DFT results

## C9H13ClN2O5 (space group P-1)
r2SCAN+rVV10 results
volume: 9.0 Å³/atom

## Ca$_5$Ga$_2$Si (space group I4/mcm, no. 140)
r2SCAN results
volume: 28.1 Å³/atom

## Ag$_3$Cl$_3$F$_2$ (space group Cm, no. 8)
r2SCAN results
volume: 22.6 Å³/atom

## RbPb(CO$_3$)$_2$ (space group C2/c, no. 15)
r2SCAN results
volume: 15.1 Å³/atom

## Mg$_5$PtIn (space group P4/mmm, no. 123)
r2SCAN results
volume: 21.0 Å³/atom

## Hf$_2$PdH$_2$ (space group I4/mmm, no. 139)
r2SCAN results
volume: 12.5 Å³/atom

## DySbI$_6$ (space group C2, no. 5)
r2SCAN+rVV10 results
volume: 42.0 Å³/atom

## La2Co2Zn3 (space group C2/m)
r2SCAN results
volume: 19.2 Å³/atom